Simulation summary

Formula, Space group, Method, Electronic density of states near the Fermi level (within about 0.2 eV) [states/eV per atom]
hexagonal GaPd2Mg, No. 194, DFT (PBEsol), 0.422